formula, space group, system, functional, remark, strain-induced change in total energy [meV/atom]
Hf3Nb2O10, I4/mmm, +2.4% biaxial strain in the (001) plane, DFT-PBEsol, doubtful: two programs disagree under PBEsol, 21.61